Within PBE, tetragonal Ni5Cd4Ga (P4/m, No. 83) is found to have a ΔHf of -0.06 eV per atom.
trigonal CdCl2 (P-3m1, No. 164) was studied in PBEsol+D3(BJ) (remark: doubtful: it includes the strain energy of another functional's geometry), where its ΔHf equals -1.18 eV per atom. When CdCl2 (C19, R-3m) is measured, the formation enthalpy is -391.5 kJ/mol (298.15 K).